## the gas-phase reaction CH3C(CH2)OH → CH2CCH2 + H2O
PBE0-D3(BJ) results
remark: the same calculation in ωB97M-V missed its lab check on main-group barriers
activation enthalpy at 298 K (one step): 324.6 kJ/mol
activation entropy at 298 K and 1 bar (one step): 8 J/(mol K)